DFT results

Crystal	Symmetry	Functional	Computed lowest direct bandgap [eV]
triclinic As₂Ga₆P₃Sb	#1	PBEsol+D3	0.463